Task: estimate the r²SCAN molecular dynamics result for the recoil ejection of Hf from the surface of hydroxylated m-HfO₂(1̄11) (2.3 terminal + 2.3 bridging OH nm⁻²) (individual trajectory of hafnium recoiling perpendicularly outward from 2.28 Å below the slab's highest atom, initial kinetic energy 22.24 eV, 6 Hf–O bonds to the surface, 0 K, 1.31 nm² cell) (remark: may be off, as the trajectory didn't conserve energy well).
Answer: ejection angle from the surface normal as the HfO₂(OH) clears the surface 31 deg, in-plane translational energy of HfO₂(OH) on leaving the surface 0.78 eV, rotational and vibrational kinetic energy of HfO₂(OH) on leaving the surface 0.75 eV, slab KE as the HfO₂(OH) fragment clears the surface 3.18 eV and max. displacement in the slab as the HfO₂(OH) group gets clear 2.18 angstrom